When CaTiIr₂Ga (space group I4̄m2, #119) is calculated with r2SCAN meta-GGA, the mean atomic volume is 19 Å3/atom.
We ran r2SCAN meta-GGA on TiCoPt₂ (space group P4/mmm, #123) and found that its mean atomic volume is 14 Å3/atom.
We ran r2SCAN+U+rVV10 on In₂VBr₆ (space group R3, #146) and found that its mean atomic volume is 34 Å3/atom.
We ran r2SCAN+rVV10 on KInSnCl6 (space group P312) and found that its mean atomic volume is 30 Å3/atom.
We ran r2SCAN meta-GGA on MgMnAs (space group P4/nmm) and found that its mean atomic volume is 17 Å3/atom.
When RuPd₃Pt₁₂ (space group P4/mmm, #123) is calculated with r2SCAN meta-GGA, the mean atomic volume is 15 Å3/atom.
When BaIrSnGe (space group P4/nmm, #129) is calculated with r2SCAN meta-GGA, the mean atomic volume is 27 Å3/atom.
We ran r2SCAN+rVV10 on SrSiS3 (space group P21/c) and found that its mean atomic volume is 27 Å3/atom.
When Rb₃WCl₇ (space group P4/mbm, #127) is calculated with r2SCAN+U+rVV10, the mean atomic volume is 30 Å3/atom.
When PdCr₂Te₆ (space group P3̄1m, #162) is calculated with r2SCAN+rVV10, the mean atomic volume is 26 Å3/atom.
We ran r2SCAN meta-GGA on ZrRhPdSn (space group F-43m) and found that its mean atomic volume is 17 Å3/atom.
When C₂₂H₄₀N₁₀O₈ (space group P1̄, #2) is calculated with r2SCAN+rVV10, the mean atomic volume is 8 Å3/atom.